Simulation summary

indium phosphide (InP) in F-43m, ordered alloy with Sc substituting for 1 of 8 In atoms, electrically neutral F-43m cell of In7ScP8, tensile test along [111], fully relaxed apart from the imposed strain / r²SCAN (remark: on a k-mesh that may miss the band edges) / theoretical HOMO–LUMO gap under 12.5% tensile strain (zero if the dopant introduces carriers) 0.27 eV / theoretical HOMO–LUMO gap under 15% tensile strain (zero if the dopant introduces carriers) 0.12 eV / theoretical HOMO–LUMO gap under 16.8% tensile strain (zero if the dopant introduces carriers) 0.00 eV / theoretical HOMO–LUMO gap under 17.5% tensile strain (zero if the dopant introduces carriers) 0.00 eV / theoretical HOMO–LUMO gap under 18.8% tensile strain (zero if the dopant introduces carriers) 0.12 eV / theoretical HOMO–LUMO gap under 20% tensile strain (zero if the dopant introduces carriers) 0.25 eV
silicon (Si) in Fd-3m, ordered alloy with Ge substituting for 1 of 16 Si atoms, electrically neutral F-43m cell of Si15Ge, tensile test along [111], fully relaxed apart from the imposed strain / HSE06 on r2SCAN geometries (remark: on a coarse k-mesh that may miss the band edges) / band gap at the r2SCAN peak stress (highest occupied to lowest unoccupied level, zero if the solute adds carriers) 0.00 eV
silicon carbide (SiC) in P63mc, decohesion between adjacent (01-12) planes, 4H crystal, C/C termination, one atomic plane divided between the two sides / r²SCAN (remark: this cut was chosen for its relaxed work, and a flat one may break fewer bonds; on a k-mesh that may miss the band edges) / theoretical Eg (rigid opening δ = 1.05 Å) 0.00 eV / theoretical Eg (rigid opening δ = 1.4 Å) 0.00 eV / theoretical Eg (rigid opening δ = 1.9 Å) 0.29 eV / theoretical Eg (rigid opening δ = 2.6 Å) 0.23 eV / theoretical Eg (rigid opening δ = 3.6 Å) 0.16 eV
Ge in Fd-3m, in shear on (111) along [11-2], other stresses relaxed / r²SCAN (remark: on a k-mesh that may miss the band edges) / theoretical band gap at 38.5% shear strain 0.00 eV
Σ17 [001] symmetric tilt grain boundary on the (410) plane of rocksalt MgO / GGA-PBEsol (remark: from thin grains and few k-points, so it can be tenths of an eV off) / theoretical band gap 3.52 eV
aluminum nitride (AlN) in P63mc, ordered alloy with Be substituting for 1 of 8 Al atoms, wurtzite, charge-neutral Al7BeN8 supercell, space group P3m1, (10-10)[-12-10] shear, other stress components relaxed / r²SCAN (remark: on a k-mesh that may miss the band edges) / theoretical band gap at 0% shear strain (highest occupied to lowest unoccupied level, zero if the dopant adds carriers) 0.00 eV / theoretical band gap at 1.4% shear strain (highest occupied to lowest unoccupied level, zero if the dopant adds carriers) 0.00 eV / theoretical band gap at 3.5% shear strain (highest occupied to lowest unoccupied level, zero if the dopant adds carriers) 0.00 eV / theoretical band gap at 7% shear strain (highest occupied to lowest unoccupied level, zero if the dopant adds carriers) 0.00 eV / theoretical band gap at 10.5% shear strain (highest occupied to lowest unoccupied level, zero if the dopant adds carriers) 0.00 eV / theoretical band gap at 14% shear strain (highest occupied to lowest unoccupied level, zero if the dopant adds carriers) 0.00 eV
Ga2O3 in C2/m, cleavage on the (001) plane, β-gallia-type structure, axes b < c < a, β = 104°, cut between atomic planes 0.71 Å apart, with O outermost on both sides / r²SCAN (remark: on a k-mesh that may miss the band edges) / theoretical Eg (rigid opening δ = 0.15 Å) 2.92 eV / theoretical Eg (rigid opening δ = 0.3 Å) 2.61 eV / theoretical Eg (rigid opening δ = 0.45 Å) 2.15 eV / theoretical Eg (rigid opening δ = 0.54 Å) 1.91 eV / theoretical Eg (rigid opening δ = 0.6 Å) 1.75 eV / theoretical Eg (rigid opening δ = 0.8 Å) 1.31 eV
carbon (C) in Fd-3m, uniaxial deformation normal to the (100) planes, Poisson effect suppressed / HSE06 on r2SCAN geometries (remark: past the first instability in r2SCAN; on a coarse k-mesh that may miss the band edges) / band-gap energy at the highest point of the r2SCAN stress–strain curve 0.18 eV